First-principles data

According to optB88-vdW, a neutral fluorine self-interstitial in HgLiCsF₆ (P312) (27 atoms/cell) (remark: doubtful: the cells may differ in a second way, such as a distortion that only some of them made, so their differences needn't come from the stated change) has a mean density of states in a window of roughly ±0.4 eV centred on EF of 0.407 states/eV per atom.
At the HSE level, a neutral N vacancy (site 4 of 7) in InGa2Al4N7 (R3m) (42-atom cell, from the pure elements) (remark: doubtful: it includes the strain energy of another functional's geometry) shows an E_f of 4.77 eV.
At the PET-OMat-S (machine-learned potential) level, Ni₂CoWMoSi₄ (Cm) shows a transverse wave speed cT in a polycrystalline solid of 2.664 km s⁻¹ and an elastic Debye temperature θD of 368.9 K.
At the WC level, tungsten at the lanthanum position in double perovskite La₂MgGeO₆ (on 1 of 6 sublattice sites) shows a total spin magnetic moment of the cell of 3 μ_B and a largest on-site spin moment of 2.234 μ_B.
According to revTPSS, bismuth at the titanium position (site 6 of 7) in Ti₇HfC₄N₄ (R3m) (doped with 14.3% bismuth) (remark: doubtful) has a mean density of states in a window of roughly ±0.4 eV centred on EF of 0.199 states/eV per atom.
According to r²SCAN+SOC, Ag₂BaSb₂ (Cmme) has a mean density of states in a window of roughly ±0.4 eV centred on EF of 0.303 states/eV per atom.
At the GGA-PBEsol level, MnCa₂O₄ (Pbam) shows an elastic Debye temperature θD of 625.9 K.
At the GGA-PBEsol level, BaMg2AgGa (I4mm) shows a mean density of states in a window of roughly ±0.4 eV centred on EF of 0.702 states/eV per atom.
At the r²SCAN level, VTi₃C₂N₂ (P4/mmm) shows a unit-cell parameter a of 4.222 Å and a lattice constant c of 4.262 Å.
At the HSE level, a neutral copper self-interstitial in Cu₂BeCl₄ (I4̄2m) (supercell size: 35 atoms, reference: pure elements) (remark: doubtful: it includes the strain energy of another functional's geometry) shows an E_f of 2.85 eV.
According to HSE, a neutral scandium self-interstitial in Sc₂Se (P3̄m1) (in the selenium-rich limit, using a cell of 27 atoms) (remark: doubtful: it includes the strain energy of another functional's geometry) has an E_f of 3.83 eV.
According to PBEsol+DMFT, a neutral Fe vacancy in Fe2Zn2OTe3 (P2221) (32-atom cell) has a maximum long-time d-shell magnetic moment in the paramagnetic phase of 2.660 μ_B and a maximum equal-time d-shell moment of 2.814 μ_B.